First-principles data

When CuAu-ordered GaAlN₂ (1/1 superlattice) is calculated with evGW0@r²SCAN, the theoretical Eg is 4.66 eV.
We ran r2SCAN meta-GGA on CsAgS in P-6m2 and found that its ρ_calc is 5.107 g/cm^3, its ⟨dNN⟩ is 2.917 Å, its cell length a is 4.404 Å, its unit-cell edge length c is 5.282 Å and its mean Cs-site bond distance (CN = 12) is 3.666 Å.
When GaSc₂C in R3m (in the Ti₂GaC lattice) is calculated with DFT (PBEsol), the average DOS within approximately ±0.2 eV of the Fermi level is 0.582 states/eV per atom, the mean Fermi speed is 3.435 10⁵ m/s, the intraband plasma frequency ωp (isotropic average) is 4.276 eV, the in-plane Drude plasma frequency is 4.846 eV, the free-carrier plasma energy in the c direction is 2.809 eV and the orientation-averaged ρλ product is 12.44 10⁻¹⁶ Ω m².
We ran GFN1-xTB (tight binding) on In₂AsP in P4/mmm and found that its ω_max(Γ) of the simulation cell is 276.2 cm⁻¹ and its ΔE_mix vs. Fm-3m InP and Fm-3m InAs is -55.78 meV per atom.
When HfTa₂Si₃C₆ in P3m1 is calculated with r2SCAN meta-GGA, the average DOS within approximately ±0.4 eV of the Fermi level is 0.289 states/eV per atom.
When PdTi₄ in I4/mmm is calculated with rMS-RPBEl, the average DOS within approximately ±0.2 eV of the Fermi level is 1.335 states/eV per atom.
When tin triphosphide in Pmm2 is calculated with DFT (PBEsol), the lowest optical-branch frequency at the BZ center (negative for an imaginary mode) is -216.6 cm⁻¹.
When Mo₃Nb₅C₄ in Cm is calculated with HSE06 hybrid DFT, the average DOS within approximately ±0.4 eV of the Fermi level is 0.320 states/eV per atom and the ΔE_mix vs. P-3m1 Mo₂C and P-3m1 Nb₂C is -25.02 meV per atom.
We ran r2SCAN meta-GGA on ZnMgSe₂ in Cm and found that its ΔHf is -1.14 eV atom⁻¹.
We ran DFT (PBEsol) on Ga₂ZnAgSr in I-4m2 and found that its room-temperature resistivity is 19.9 μΩ-cm.
When Ga₄In₂NP₄As in P1 (-1% isotropic strain within the (100) plane) is calculated with PET-OMAD-S+D3(BJ) (machine-learned potential), the volume per atom is 19.6 Å^3/atom.
When MoRuNb in P3m1 is calculated with DFT (PBEsol), the orientation-averaged ρλ product is 5.645 10⁻¹⁶ Ω m², the ρλ perpendicular to the c-axis is 5.851 10⁻¹⁶ Ω m², the c-axis resistivity scaling figure of merit (ρ0λ) is 5.275 10⁻¹⁶ Ω m², the Poisson's ratio νH in the Hill approximation is 0.331, the longitudinal wave speed cL in a polycrystal is 6.093 km s⁻¹ and the speed of sound (shear waves, polycrystal) is 3.062 km s⁻¹.
When Ti₂HfSiO₈ in Imm2 (in the HfTi₂GeO₈ lattice) is calculated with r2SCAN meta-GGA, the theoretical minimum direct band gap is 2.055 eV.
When SnSi₇ in P-4m2 (+1.2% isotropic strain within the (001) plane) is calculated with TASK, the theoretical Eg is 0.64 eV.
We ran MACE-MPA-0 (machine-learned potential) on titanium dioxide(B) in C2/m (+0.75% shear deformation between [001] and [010]) and found that its strain energy is 0.138 meV per atom and its τ_shear is 0.480 GPa.
When Ir₃CoNb₂ in R-3m is calculated with DFT (PBEsol), the lowest optical-branch frequency at the BZ center (negative for an imaginary mode) is -97.20 cm⁻¹.
We ran r2SCAN meta-GGA on Hf₃Sb₂ in R-3m (remark: without LO-TO splitting) and found that its ω_max(Γ) is 190 cm⁻¹.
We ran MACE-MPA-0 (machine-learned potential) on GaBiO₃ in Cm (-1% isotropic strain within the (001) plane) and found that its volume per atom is 13.6 Å^3/atom.
When BeGaAlTe4 in I-4 (+1.6% biaxial strain in the (001) plane) is calculated with PBEsol+D3(BJ)-ATM+SOC, the lowest optical-branch frequency at the BZ center (negative for an imaginary mode) is 66.31 cm⁻¹.
When Cd4Zn2SeS3Te2 in C2 (-3% biaxial strain in the (001) plane) is calculated with HSE06 hybrid DFT, the cell length a is 5.813 Å, the length of lattice vector b is 17.49 Å, the unit-cell edge length c is 6.214 Å, the ρ_calc is 5.314 g/cm^3, the ⟨dNN⟩ is 2.515 Å and the minimum first-shell coordination distance d_min of Se is 2.498 Å.
We ran vdW-DF2 on Pt₂MoW in Pmmm and found that its average DOS within approximately ±0.2 eV of the Fermi level is 0.930 states/eV per atom, its mean Fermi speed is 3.341 10⁵ m/s, its intraband plasma frequency ωp (isotropic average) is 5.342 eV and its orientation-averaged ρλ product is 9.005 10⁻¹⁶ Ω m².
When In4PN2Sb in Pm is calculated with DFT (PBEsol), the longitudinal wave speed cL in a polycrystal is 4.218 km s⁻¹, the speed of sound (shear waves, polycrystal) is 2.052 km s⁻¹ and the Debye temperature from elastic constants is 247.5 K.
We ran OFR2 on CuPd₃ in P4/mmm and found that its volume per atom is 13.9 Å^3/atom.
When Sn₅Al₆ in R-3c is calculated with HSE06 hybrid DFT, the ΔHf is 0.13 eV atom⁻¹.